Sr2Al6O11 (Pnnm, #58) by r2SCAN -> Sr RMS displacement per axis at 0 K 0.043 Å, Al RMS displacement per axis at 0 K 0.042 Å, O RMS displacement per axis at 0 K 0.055 Å